First-principles data

| crystal | case | theory | remark | Bi 4f core-level binding energy shift relative to substitutional Bi on the Si site in charge state +1 [eV] |
|---|---|---|---|---|
| Si | Bi_Si–Si_i complex, charge +1, atom: Bi with 4 Si at 2.62 to 2.66 Å, part of the defect | PBEsol ΔSCF on r2SCAN geometries | such values missed their lab check, which had only other elements; one k-point can split like atoms by about 0.3 eV; the frozen core may make Bi's shifts too large | -0.25 |